DFT results

Experiment gives Si3N4 (phase not stated) an electronic permittivity of 4. Within DFT (PBEsol), alpha-Si3N4 is found to have a lowest zone-center optical phonon frequency (negative if imaginary) of 190.9 cm^-1 and a relative permittivity ε_r (electronic contribution, averaged over directions) of 4.330.
Si2N2O in Cmc21, no. 36 was studied in DFT (PBE), where its lowest zone-center optical phonon frequency (negative if imaginary) equals 174.9 cm^-1.
Ta2SeS in P-6m2, no. 187 was studied in PET-MAD-S 1.6 (machine-learned potential), where its lowest zone-center optical phonon frequency (negative if imaginary) equals 89.37 cm^-1.
ZrSSe in P-3m1, no. 164 was studied in rev-vdW-DF2, where its lowest zone-center optical phonon frequency (negative if imaginary) equals 28.33 cm^-1.